O11Ta4Tl2 in C2/c, #15 was studied in DFT-HSE06, where its cell volume per atom equals 12.7 Å^3/atom. La4PoTe5 in Pmc21, #26 was studied in r²SCAN+rVV10, where its cell volume per atom equals 34.6 Å^3/atom. Within DFT-r2SCAN, AlO4ScZn in P2/m, #10 is found to have a cell volume per atom of 10.8 Å^3/atom. Within DFT-r2SCAN, Ca7Ag24PdF48 in Cm is found to have a cell volume per atom of 15.8 Å^3/atom.